Calculated properties

crystal  space group  functional  result
La<sub>2</sub>Ni<sub>8</sub>As  Amm2  DFT-r2SCAN  plasma energy 2.26 eV; rms Fermi velocity ⟨v_F²⟩^(1/2) 2.10 ×10⁵ m/s; electrical resistivity times electron MFP 22.5 ×10⁻¹⁶ Ω m²; minimum plasma frequency 1.28 eV; highest plasma frequency ω<sub>p</sub> in any direction 2.68 eV; ρλ product along the best axis 15.6 ×10⁻¹⁶ Ω m²
Pd<sub>3</sub>PtCu<sub>6</sub>  P2<sub>1</sub>/m  DFT-r2SCAN  plasma energy 4.98 eV; rms Fermi velocity ⟨v_F²⟩^(1/2) 7.22 ×10⁵ m/s; electrical resistivity times electron MFP 15.0 ×10⁻¹⁶ Ω m²; minimum plasma frequency 4.83 eV; highest plasma frequency ω<sub>p</sub> in any direction 5.22 eV; ρλ product along the best axis 13.9 ×10⁻¹⁶ Ω m²
Sr<sub>2</sub>PtAu<sub>3</sub>Zn<sub>4</sub>  P-4m2  DFT-r2SCAN  plasma energy 5.14 eV; rms Fermi velocity ⟨v_F²⟩^(1/2) 7.16 ×10⁵ m/s; electrical resistivity times electron MFP 14.1 ×10⁻¹⁶ Ω m²; minimum plasma frequency 3.62 eV; highest plasma frequency ω<sub>p</sub> in any direction 5.74 eV; ρλ product along the best axis 11.2 ×10⁻¹⁶ Ω m²
LaIr<sub>2</sub>Ga<sub>2</sub>  P4/nmm  DFT-r2SCAN  plasma energy 3.80 eV; rms Fermi velocity ⟨v_F²⟩^(1/2) 5.08 ×10⁵ m/s; electrical resistivity times electron MFP 17.9 ×10⁻¹⁶ Ω m²; minimum plasma frequency 3.00 eV; highest plasma frequency ω<sub>p</sub> in any direction 4.15 eV; ρλ product along the best axis 15.0 ×10⁻¹⁶ Ω m²
MnFe2Ru  F-43m  DFT-r2SCAN  plasma energy 3.21 eV; rms Fermi velocity ⟨v_F²⟩^(1/2) 2.62 ×10⁵ m/s; electrical resistivity times electron MFP 14.5 ×10⁻¹⁶ Ω m²
NaSi<sub>17</sub>  Fd-3m  DFT-r2SCAN  plasma energy 1.45 eV; rms Fermi velocity ⟨v_F²⟩^(1/2) 3.59 ×10⁵ m/s; electrical resistivity times electron MFP 88.5 ×10⁻¹⁶ Ω m²
LaY<sub>2</sub>Al<sub>6</sub>  P6/mmm  DFT-r2SCAN  plasma energy 4.30 eV; rms Fermi velocity ⟨v_F²⟩^(1/2) 5.82 ×10⁵ m/s; electrical resistivity times electron MFP 17.1 ×10⁻¹⁶ Ω m²; minimum plasma frequency 3.62 eV; highest plasma frequency ω<sub>p</sub> in any direction 5.39 eV; ρλ product along the best axis 11.6 ×10⁻¹⁶ Ω m²
MgAg3Au2  R32  DFT-r2SCAN  plasma energy 7.16 eV; rms Fermi velocity ⟨v_F²⟩^(1/2) 11.3 ×10⁵ m/s; electrical resistivity times electron MFP 11.4 ×10⁻¹⁶ Ω m²; minimum plasma frequency 7.12 eV; highest plasma frequency ω<sub>p</sub> in any direction 7.17 eV; ρλ product along the best axis 11.3 ×10⁻¹⁶ Ω m²
Sn<sub>3</sub>AsTeS  P2<sub>1</sub>/m  r2SCAN+rVV10  plasma energy 3.44 eV; rms Fermi velocity ⟨v_F²⟩^(1/2) 6.67 ×10⁵ m/s; electrical resistivity times electron MFP 29.8 ×10⁻¹⁶ Ω m²; minimum plasma frequency 0.70 eV; highest plasma frequency ω<sub>p</sub> in any direction 4.51 eV; ρλ product along the best axis 18.1 ×10⁻¹⁶ Ω m²
Cs<sub>2</sub>Na<sub>2</sub>BaF<sub>7</sub>  C2/m  DFT-r2SCAN  plasma energy 0.35 eV; rms Fermi velocity ⟨v_F²⟩^(1/2) 0.55 ×10⁵ m/s; electrical resistivity times electron MFP 306 ×10⁻¹⁶ Ω m²; minimum plasma frequency 0.05 eV; highest plasma frequency ω<sub>p</sub> in any direction 0.45 eV; ρλ product along the best axis 207 ×10⁻¹⁶ Ω m²
Sr<sub>8</sub>Mn<sub>2</sub>FeN<sub>8</sub>  C2/m  DFT-r2SCAN  plasma energy 0.99 eV; rms Fermi velocity ⟨v_F²⟩^(1/2) 1.79 ×10⁵ m/s; electrical resistivity times electron MFP 94.9 ×10⁻¹⁶ Ω m²; minimum plasma frequency 0.09 eV; highest plasma frequency ω<sub>p</sub> in any direction 1.69 eV; ρλ product along the best axis 33.5 ×10⁻¹⁶ Ω m²
CaInP  P4/nmm  r2SCAN+rVV10  plasma energy 3.57 eV; rms Fermi velocity ⟨v_F²⟩^(1/2) 7.15 ×10⁵ m/s; electrical resistivity times electron MFP 29.9 ×10⁻¹⁶ Ω m²; minimum plasma frequency 2.17 eV; highest plasma frequency ω<sub>p</sub> in any direction 4.10 eV; ρλ product along the best axis 23.5 ×10⁻¹⁶ Ω m²